{"formula": "O vacancy close to the interface between SiO2 and 4H-SiC(11-20)", "case": "0.0 Å into the amorphous SiO2 from interface 1, total charge 0, reaction: Si-Si + H2O → Si-OH + H-Si", "xc": "r2SCAN meta-GGA", "remark": "one path at one site in one model; an end point may not be fully relaxed; may include a change elsewhere in the stack; not checked against measurements", "activation energy of the forward reaction [eV]": 1.32, "reverse activation energy [eV]": 1.70, "energy difference between final and initial states, E_f − Ei [eV]": -0.38}